Simulation summary

Sr2CoPtO6 (I4/m, #87), (100) face, 5.2 Å film | PBEsol | electronic DOS in a window of about ±0.2 eV centered on the Fermi energy: 0.567 states/eV per atom | spin polarisation in the vicinity of the Fermi level: 19.54 % | highest spin magnetic moment among all atomic sites: 1.711 μ_B